{"formula": "trigonal SnPdTe3Se", "sg": "P3m1, #156", "case": "+1.5% biaxial strain in the (0001) plane, other dimensions held", "xc": "MACE-MPA-0 (machine-learned potential)", "E_strain [meV per atom]": 3.829, "average in-plane stress (tensile positive) [GPa]": 1.470}
{"formula": "rhombohedral NaAg2AlCl6 (sodium silver aluminum chloride)", "sg": "R3, #146", "case": "+0.8% biaxial strain in the (10-10) plane", "xc": "PET-MAD-S 1.6 (machine-learned potential)", "E_strain [meV per atom]": 0.349, "average in-plane stress (tensile positive) [GPa]": 0.327}
{"formula": "rhombohedral Y4HfZr3O14 (yttrium hafnium zirconium oxide)", "sg": "R-3m, #166", "case": "-1.5% biaxial strain in the (0001) plane", "xc": "r2SCAN meta-GGA", "E_strain [meV per atom]": 6.564, "average in-plane stress (tensile positive) [GPa]": -5.214}
{"formula": "cubic C4H6AuF6N2P", "sg": "Pa-3, #205", "case": "+2% uniaxial strain along [110]", "xc": "SevenNet-l3i5+D3(BJ) (machine-learned potential)", "E_strain [meV per atom]": 0.145, "uniaxial stress (+ tensile, − compressive) [GPa]": 0.170}
{"formula": "cassiterite (SnO2)", "case": "+3% biaxial strain in the (100) plane, other dimensions held", "xc": "AM05", "E_strain [meV per atom]": 29.15, "average in-plane stress (tensile positive) [GPa]": 12.24}
{"formula": "Te2I", "sg": "C2/m", "case": "+6.75% shear strain between [001] and [010]", "xc": "rev-vdW-DF2", "E_strain [meV per atom]": 7.221, "shear stress [GPa]": 0.888}
{"formula": "HgTe", "sg": "F-43m", "case": "-3% biaxial strain in the (110) plane, other dimensions held", "xc": "DFT (PBEsol)", "E_strain [meV per atom]": 19.93, "average in-plane stress (tensile positive) [GPa]": -3.295}
{"formula": "Mg2ZnAs2", "sg": "Ibam", "case": "-1.5% uniaxial strain along [001]", "xc": "DFT (PBEsol)", "E_strain [meV per atom]": 0.704, "uniaxial stress (+ tensile, − compressive) [GPa]": -0.775}
{"formula": "cubic Be5Fe intermetallic", "sg": "F-43m, #216", "case": "+3% uniaxial strain along [001], other dimensions held", "xc": "PET-OMat-S (machine-learned potential)", "E_strain [meV per atom]": 5.011, "uniaxial stress (+ tensile, − compressive) [GPa]": 6.409}
{"formula": "tetragonal BaCu2O2 (barium copper oxide)", "sg": "I41/amd, #141", "case": "-1% uniaxial strain along [100]", "xc": "SevenNet-0 (machine-learned potential)", "E_strain [meV per atom]": 0.397, "uniaxial stress (+ tensile, − compressive) [GPa]": -0.758}
{"formula": "monoclinic Ba2La2Cu2Se3S3", "sg": "Pm, #6", "case": "+1.5% biaxial strain in the (001) plane", "xc": "r2SCAN meta-GGA", "E_strain [meV per atom]": 3.617, "average in-plane stress (tensile positive) [GPa]": 1.413}
{"formula": "monoclinic Ba2Bi2O5 (barium bismuth oxide)", "sg": "P21/c, #14", "case": "-0.75% uniaxial strain along [010]", "xc": "SevenNet-0+D3(BJ) (machine-learned potential)", "E_strain [meV per atom]": 0.231, "uniaxial stress (+ tensile, − compressive) [GPa]": -0.488}